Calculated properties

- CaCoF4 [I41/a]: DFT-HSE06 theoretical bandgap energy 5.88 eV
- CaBi7Ti6O24 [P1]: DFT-HSE06 theoretical bandgap energy 0.85 eV
- rhombohedral Co₂AuSn₄ [R3̄m]: DFT-r2SCAN theoretical bandgap energy 0.00 eV
- CaAsO3 [P1]: DFT-HSE06 theoretical bandgap energy 4.26 eV
- ZnSn(SO4)2 [R-3]: DFT-HSE06 theoretical bandgap energy 5.59 eV
- AgCmSe2 [P-421m]: DFT-HSE06 theoretical bandgap energy 1.85 eV
- monoclinic YIn₂AlSe₆ [C2/c]: r2SCAN+rVV10 theoretical bandgap energy 1.58 eV
- monoclinic Ag₃OsF₈ [P2]: r2SCAN+rVV10 theoretical bandgap energy 0.48 eV